Within r2SCAN, Zr3B3N (R3m) (remark: the magnetic order is undecided) is found to have a magnetic moment of 0.02 μB per atom.
Within r2SCAN, Cu<sub>32</sub>OTe<sub>24</sub> (#8) is found to have a V/N of 20.4 Å³/atom.